First-principles data

r²SCAN predicts that an O atom (bonded to 1 In and 2 Ga; 3.10 Å from the defect) at an O vacancy holding two H (charge 0; as two H on metals; the missing O was bonded to 2 In and 2 Zn; nearest metals In at 1.9 Å, In at 2.2 Å, Zn at 2.3 Å, Zn at 2.3 Å and Ga at 3.4 Å) in low-density a-InGaZnO4 model with ρ = 5.24 g·cm⁻³ (remark: not checked against measurements; a learned potential made the glass; with the core hole its sign may differ) has an O 1s binding energy shift in the initial-state approximation, relative to the O mean in the pristine film of 0.04 eV and an initial-state ΔBE(O 1s) vs. the same atom without the defect of 0.02 eV.